Calculations on AgPb (P4/mmm) with DFT-PBEsol yield a B_0 of 67 GPa.